Simulation summary

compound; space group; system; functional; remark; result
Cu4Au2Pt; No. 139; Al-for-Pt substitution, 1 in 4; DFT (r2SCAN); -; N(E) within ~0.4 eV of E_F 0.316 states/eV per atom
CaLaSe2; I41/amd; S substituting for Se, 1 in 16; DFT-PBEsol; -; N(E) within ~0.4 eV of E_F 0.388 states/eV per atom
InCs2Cl5; No. 107; -; DFT (r2SCAN); -; "lattice constant a 7.717 angstrom; lattice parameter c 9.783 angstrom; theoretical density 3.180 g/cc; ⟨d_NN⟩ 2.746 angstrom; avg. NN distance (Cl) 2.467 angstrom"
Al2Ca2O5; No. 46; Pt-for-Ca substitution, 1 in 8; r2SCAN0; -; "calculated largest eigenvalue gap in the neighborhood of the Fermi level 4.842 eV; calculated occupied-unoccupied gap 4.842 eV"
MnS5F; P1; sheet, 1 layer; rVV10; -; "N(E) within ~0.2 eV of E_F 0.294 states/eV per atom; DOS spin polarization near E_F 17.12 %; largest local spin magnetic moment μ_spin 3.453 μ_B"
In5Sc3; No. 65; Ga-for-In substitution (site 3 of 3), 1 in 20; DFT (r2SCAN); -; N(E) within ~0.4 eV of E_F 0.566 states/eV per atom
Ga3Sc4Ge; No. 25; Sn-for-Ga substitution (site 1 of 3), 1 in 12; r2SCAN+SOC; doubtful: it includes the strain energy of another functional's geometry; energy of substitution 0.09 eV
Al5N3O3; No. 25; neutral native O interstitial, 44-atom cell; hybrid DFT (HSE06); -; maximum atomic displacement in the host lattice 0.639 angstrom
Al3W6NbTa2; No. 71; -; vdW-DF2; doubtful: it includes the strain energy of another functional's geometry; formation energy per atom 0.18 eV/atom
WCa2O5; No. 5; -; DFT (r2SCAN); -; formation energy per atom -2.93 eV/atom
Sn3CuO4; -; As substituting for O (next to 1 Cu) in a sheet, 25% As; DFT (r2SCAN); -; N(E) within ~0.4 eV of E_F 0.254 states/eV per atom
Ga4As3Sb; Pmm2; Ge substituting for As (site 1 of 2), 1 in 12; DFT (r2SCAN); -; "lattice constant a 4.082 angstrom; cell parameter along the b axis 8.192 angstrom; lattice parameter c 5.783 angstrom; average nearest-neighbor distance at the 4-coordinate dopant site 2.435 angstrom; volume change per atom -0.039 %"
SnIn4Mg4; No. 139; (001)-oriented surface, 4.4 Å film; DFT-PBEsol; -; N(E) within ~0.2 eV of E_F 0.505 states/eV per atom
NiCo5Rh; No. 160; (11-20)-oriented surface, 6.3 Å film; N12; -; workfunction 4.17 eV
Ag3Ti3S8; No. 166; neutral Ti-on-Ag antisite (4-fold site), 28-atom cell, from the pure elements; DFT (r2SCAN); -; defect formation energy -2.71 eV
Pt7In; Fm-3m; Pb substituting for In, 1 in 4; hybrid DFT (HSE06); -; N(E) within ~0.4 eV of E_F 0.794 states/eV per atom